Calculated properties

## P2H4I3 in C2/c
r²SCAN+rVV10 results
reflectivity for light of wavelength 450 nm: 24 %
reflectivity for light of wavelength 550 nm: 36 %
reflectivity for light of wavelength 633 nm: 38 %
reflectivity for light of wavelength 650 nm: 38 %

## hexagonal In3CuPt2Sc3 in P-62m
r2SCAN results
reflectivity for light of wavelength 450 nm: 47 %
reflectivity for light of wavelength 550 nm: 57 %
reflectivity for light of wavelength 633 nm: 57 %
reflectivity for light of wavelength 650 nm: 58 %

## tetragonal Sc3BiTe2 in I4/mmm
r²SCAN+rVV10 results
reflectivity for light of wavelength 450 nm: 33 %
reflectivity for light of wavelength 550 nm: 30 %
reflectivity for light of wavelength 633 nm: 31 %
reflectivity for light of wavelength 650 nm: 31 %

## tetragonal PdTbSb2 in P4/nmm
r2SCAN results
reflectivity for light of wavelength 450 nm: 46 %
reflectivity for light of wavelength 550 nm: 42 %
reflectivity for light of wavelength 633 nm: 58 %
reflectivity for light of wavelength 650 nm: 60 %

## monoclinic Al5Ag3 in Cm
r2SCAN results
reflectivity for light of wavelength 450 nm: 80 %
reflectivity for light of wavelength 550 nm: 78 %
reflectivity for light of wavelength 633 nm: 79 %
reflectivity for light of wavelength 650 nm: 79 %

## tetragonal PtIrSc2 in P4/mmm
r2SCAN results
reflectivity for light of wavelength 450 nm: 27 %
reflectivity for light of wavelength 550 nm: 51 %
reflectivity for light of wavelength 633 nm: 62 %
reflectivity for light of wavelength 650 nm: 64 %

## orthorhombic InAgY in Pnma
r2SCAN results
reflectivity for light of wavelength 450 nm: 39 %
reflectivity for light of wavelength 550 nm: 44 %
reflectivity for light of wavelength 633 nm: 50 %
reflectivity for light of wavelength 650 nm: 52 %

## cubic NiSc2 in Fd-3m
r2SCAN results
reflectivity for light of wavelength 450 nm: 54 %
reflectivity for light of wavelength 550 nm: 53 %
reflectivity for light of wavelength 633 nm: 50 %
reflectivity for light of wavelength 650 nm: 50 %

## Hf5PdSb3 in P63/mcm
r2SCAN results
reflectivity for light of wavelength 450 nm: 45 %
reflectivity for light of wavelength 550 nm: 53 %
reflectivity for light of wavelength 633 nm: 54 %
reflectivity for light of wavelength 650 nm: 54 %

## hexagonal Sn4Rh6B in P6_3/mmc
r2SCAN results
reflectivity for light of wavelength 450 nm: 51 %
reflectivity for light of wavelength 550 nm: 60 %
reflectivity for light of wavelength 633 nm: 61 %
reflectivity for light of wavelength 650 nm: 61 %

## orthorhombic PtHfSi in Pnma
r2SCAN results
reflectivity for light of wavelength 450 nm: 47 %
reflectivity for light of wavelength 550 nm: 52 %
reflectivity for light of wavelength 633 nm: 53 %
reflectivity for light of wavelength 650 nm: 52 %

## monoclinic AuCuO2 in C2/m
r2SCAN results
reflectivity for light of wavelength 450 nm: 34 %
reflectivity for light of wavelength 550 nm: 39 %
reflectivity for light of wavelength 633 nm: 41 %
reflectivity for light of wavelength 650 nm: 41 %

## hexagonal Sn3Rh2CoMg3 in P-62m
r2SCAN results
reflectivity for light of wavelength 450 nm: 42 %
reflectivity for light of wavelength 550 nm: 47 %
reflectivity for light of wavelength 633 nm: 59 %
reflectivity for light of wavelength 650 nm: 60 %

## tetragonal ZnRu5Zr2Si2 in P4/mbm
r2SCAN results
reflectivity for light of wavelength 450 nm: 51 %
reflectivity for light of wavelength 550 nm: 51 %
reflectivity for light of wavelength 633 nm: 52 %
reflectivity for light of wavelength 650 nm: 52 %

## orthorhombic AlZnSr in Cmce
r2SCAN results
reflectivity for light of wavelength 450 nm: 29 %
reflectivity for light of wavelength 550 nm: 56 %
reflectivity for light of wavelength 633 nm: 73 %
reflectivity for light of wavelength 650 nm: 74 %

## orthorhombic Y3LaS4 in Cmmm
r2SCAN results
reflectivity for light of wavelength 450 nm: 36 %
reflectivity for light of wavelength 550 nm: 61 %
reflectivity for light of wavelength 633 nm: 77 %
reflectivity for light of wavelength 650 nm: 80 %